Simulation summary

In-Ga-Zn oxide (amorphous, 1:3:6 metal atomic ratio), Ga atom (bonded to 4 O; 2.94 Å from the defect) at interstitial H (charge -1; as H on metal; nearest metals Ga at 1.6 Å, In at 2.4 Å, Zn at 2.9 Å, Ga at 2.9 Å and Ga at 3.0 Å) by r2SCAN meta-GGA (remark: such values missed their lab check; a learned potential made the glass; usually not the lowest form at this charge) → ⁷¹Ga quadrupolar coupling constant C_Q 15.7 MHz, asymmetry parameter of the nuclear quadrupole interaction 0.14
amorphous HfO2 with 6.7 OH per nm², (cyclopentadienyl)tris(dimethylamido)hafnium adsorbed on a full inhibitor layer of trichloro(propyl)silane (bound by Si(nPr)Cl3 + H* → SiC3H7Cl2* + HCl; 2.5 per nm²), 1.19 nm² cell by r²SCAN+rVV10 (remark: not checked against measurements; one patch of a glass that a learned potential made) → adsorption energy of the intact molecule, negative when bound -0.79 eV
hydroxylated (-111) surface of monoclinic ZrO2, with 4.5 bridging OH groups per nm², tetrakis(dimethylamido)zirconium adsorbed on a full inhibitor layer of (dimethylamino)trimethylsilane (bound by SiMe3(NMe2) + H* → SiC3H9* + C2H7N; 3.0 per nm²), less one molecule per cell,, surface cell area 1.33 nm², p = 10 Pa by transition-state theory on r²SCAN+rVV10 (remark: not checked against measurements; with estimated vibrations) → log10 of the fractional coverage of physisorbed or chemisorbed intact molecules in equilibrium with the gas at 250 °C, not counting reactions -8.2
Al(CH2CHCH2)Cl* dissociation to Al(CH2CHCH2)* + Cl* on the RhAl(110) surface exposing both Al and Rh by harmonic transition-state theory on rev-vdW-DF2 (remark: this method missed its lab check on barriers) → log10(k_f/s⁻¹) at 200 °C 7.3, log10(k_f/s⁻¹) at 300 °C 8.3, log10(k_f/s⁻¹) at 400 °C 9.1, common logarithm of the rate constant of the back reaction in s⁻¹ per site, at 300 °C and unit coverages 11.9
NiSi2 (Fm-3m), atomic site-swapping disorder, degree of long-range order η = 0.89, 1 for perfect order, 0 for a random alloy by DFT (PBEsol) → calculated density 4.83 g/cm^3, relative volume difference from the pristine crystal with the same number of sites (uncertain by 0.5 percentage points or more) 0.7 %
antipolar orthorhombic (Pbca) HfO2 with Al on 6.25% of the cation sites and compensating vacancies on 1.56% of the O sites, clamped to the polar phase's (111) plane at -1% biaxial strain, in its own lowest orientation, one quasi-random Hf30Al2O63 cell by DFT-LDA (remark: not checked against measurements) → min(a_pc, b_pc, c_pc) 4.919 Å, middle pseudocubic lattice parameter 4.961 Å, pseudocubic long-axis length 5.130 Å
Ta-doped m-HfO2 (space group P21/c), 12.5% Ta and 3.12% charge-compensating vacancies on the cation sites, fully relaxed Hf27Ta4O64 supercell, one special quasi-random structure by r2SCAN meta-GGA (remark: not checked against measurements) → ΔE relative to the polar Pca2_1 phase -67.7 meV per formula unit
Dy-doped orthorhombic Pbcn HfO2 with 6.25% of cation sites doped and charge-compensating O vacancies on 1.56% of O sites, fully relaxed Hf30Dy2O63 supercell, one special quasi-random structure by HSE06 on r²SCAN+rVV10 geometries (remark: not checked against measurements; 4f levels left out) → ΔE_HOMO relative to the polar Pca2_1 phase, aligned at the anions -0.29 eV, conduction-band offset relative to the polar Pca21 phase (anion-aligned) -0.21 eV
diffusion of the Cu self-interstitial along the (211) twin boundary in θ-CuAl2 by r2SCAN meta-GGA (remark: not checked against measurements) → migration energy along [01-1] 1.25 eV, migration energy barrier for the in-plane direction perpendicular to [01-1] 1.25 eV, minimum migration barrier over directions, relative to the bulk value 0.50 eV, migration barrier in the easiest direction minus the bulk's, plus the segregation energy -0.31 eV
electron-impact ion-pair formation from gas-phase FCO giving CO⁺ and F⁻ by PBE0-D3(BJ)//ωB97X-D3(BJ) (remark: not checked against measurements) → thermochemical reaction threshold ΔE(0 K) 12.56 eV
AlH3Cl(a) → AlH3(a) + Cl(a) on the Mo(110) facet by harmonic transition-state theory on RPBE//rev-vdW-DF2 (remark: a bond is so stretched that an adsorbate may be little more than its pieces) → log10(k_f/s⁻¹) at 200 °C 6.3, log10(k_f/s⁻¹) at 300 °C 7.3, log10(k_f/s⁻¹) at 400 °C 8.0
gas-phase reaction Ir(hfac)(cod) + H2 → IrH(cod) + Hhfac, cod: 1,5-cyclooctadiene, hfac: hexafluoroacetylacetonato by transition-state theory on PBE0-D3(BJ) (remark: not checked against measurements; the saddle lies below the separated products; oxidative addition wasn't searched) → base-10 logarithm of the per-molecule reaction rate in s⁻¹ at 200 °C and p(co-reactant) = 100 Pa -10.3, base-10 logarithm of the per-molecule reaction rate in s⁻¹ at 300 °C and p(co-reactant) = 100 Pa -6.5, base-10 logarithm of the per-molecule reaction rate in s⁻¹ at 400 °C and p(co-reactant) = 100 Pa -3.9
HfSiO4 (I41/amd), Sn interstitial (Sn_i), in the most stable geometry along its diffusion pathway by r2SCAN meta-GGA (remark: a rival form or path lies close; not checked against measurements) → relaxation volume of the defect with charge +4, electron chemical potential at the VBM 18.9 Å^3, relaxation volume in charge state +4 with the Fermi level at the conduction band minimum 34.8 Å^3
slab of Ge(110) whose top-layer atoms are each capped with one H, etch step (*Ge)(*GeH)2GeF + HF(g) + H2O(g) → (*Ge)(*GeH)GeF2 + *GeH2 + H2O(g) (HF breaking the Ge-Ge chain bond, with H2O as the proton's relay), computational cell spanning 1.36 nm² in the surface plane by r²SCAN+rVV10 (remark: its k-points omit Γ, so the gap may be too wide) → energy of the highest occupied state of the initial slab, referenced to vacuum -5.18 eV, vacuum-referenced lowest unoccupied eigenvalue of the slab prior to the step -3.05 eV, highest occupied orbital energy ε_HOMO of the slab relative to E_vac (post-step, any volatile product removed) -5.28 eV
non-crystalline In-Zn oxide of metal composition In:Zn = 1:3, Zn atom (bonded to 5 O at 2.08 to 2.17 Å), pristine, quenched model 3 by LAK on r²SCAN geometries (remark: such values missed their lab check; a learned potential made the glass) → zinc-67 quadrupolar coupling C_Q 20.9 MHz
aqueous cleavage of the Si-H bond of Si(OSiH3)(SiH3)(OH)-H (a cluster model of silicon with oxygen) by OH⁻, associative attack at 1 molar etchant, with 3 more water molecules included explicitly by ωB97M-V/SMD//B3LYP-D4 (remark: this method missed its lab check; in ωB97M-V/SMD it lies below a neighboring minimum, so is no barrier from that side) → relative Gibbs energy of the third transition state (hydrogen transfer, 25 °C, separated reactants = 0) 7.5 kJ mol⁻¹